formula, case, functional, remark, result
"one Se atom on a free-standing h-BN monolayer with a single-hexagon pore (six atoms removed), each of the 6 pore-edge atoms saturated by one H", at a site where it displaces an atom of the sheet, r2SCAN+rVV10, bonds of the sheet break open, distance to the membrane center plane 1.74 Å; lateral distance from the defect center 1.49 Å; minimum guest-to-sheet selenium–hydrogen distance r_min 1.47 Å; minimum guest-to-sheet selenium–boron distance r_min 2.00 Å
one Si atom on free-standing monolayer h-BN with a single B vacancy whose 3 rim atoms are replaced by O, where it lands, r2SCAN+rVV10, bonds of the sheet break open, distance to the membrane center plane 1.50 Å; Bader charge q on the Si atom 1.34 e; Si magnetic moment integrated in the PAW sphere 0.00 Bohr magnetons; minimum guest-to-sheet silicon–oxygen distance r_min 1.66 Å; minimum guest-to-sheet silicon–boron distance r_min 2.07 Å; maximal single-atom displacement in the host sheet 2.30 Å
single Se atom on a pristine freestanding 1H-MoS2 monolayer, at the saddle point for passage through the sheet, r2SCAN+rVV10, bonds of the sheet break open; the guest pulls one of the sheet's atoms from its place, distance to the membrane center plane 0.00 Å; Bader charge q on the Se atom -0.16 e; Se magnetic moment integrated in the PAW sphere 0.00 Bohr magnetons; minimum guest-to-sheet selenium–molybdenum distance r_min 2.33 Å; minimum guest-to-sheet selenium–sulfur distance r_min 2.35 Å; maximal single-atom displacement in the host sheet 0.91 Å
one Se atom on free-standing pristine monolayer 1H-WSe2, at the transition state for passing through, r2SCAN+rVV10, "bonds of the sheet break open; new bonds form within the sheet; the top is a crossing of two spin states, not a saddle; changing places with one of the sheet's atoms may be far easier", distance to the membrane center plane 0.00 Å; Bader charge q on the Se atom -0.31 e; Se magnetic moment integrated in the PAW sphere 0.20 Bohr magnetons; minimum guest-to-sheet selenium–tungsten distance r_min 2.42 Å; maximal single-atom displacement in the host sheet 1.47 Å; membrane deformation energy 6.19 eV
single F atom on free-standing 1L h-BN with a single B vacancy rimmed by 3 substitutional O atoms, at the saddle point for passage through the sheet, r2SCAN+rVV10, bonds of the sheet break open, distance to the membrane center plane 1.46 Å; Bader charge q on the F atom -0.83 e; F magnetic moment integrated in the PAW sphere 0.02 Bohr magnetons; minimum guest-to-sheet fluorine–boron distance r_min 1.34 Å; maximal single-atom displacement in the host sheet 2.33 Å; membrane deformation energy 6.62 eV
"one Ta atom on free-standing single-layer 1H-MoS2 with 2 S vacancies at nearest separation across the two faces, at +4% (tensile) biaxial strain", at the site where it adsorbs, r2SCAN+rVV10, this method missed its lab check, atom-to-midplane distance of the sheet 1.52 Å
"one Ne atom on free-standing monolayer 1H-MoS2 with two S vacancies, one in each face and as close as they can be", at the vdW adsorption minimum, r2SCAN+rVV10, -, distance to the membrane center plane 3.66 Å; lateral distance from the defect center 0.04 Å; Bader charge q on the Ne atom -0.02 e; minimum guest-to-sheet neon–molybdenum distance r_min 4.00 Å; minimum guest-to-sheet neon–sulfur distance r_min 3.67 Å; maximal single-atom displacement in the host sheet 0.00 Å
Cs (single atom) / free-standing pristine 1L 1T-PtS2, at the site where it adsorbs, r2SCAN+rVV10, this method missed its lab check, atom-to-midplane distance of the sheet 4.06 Å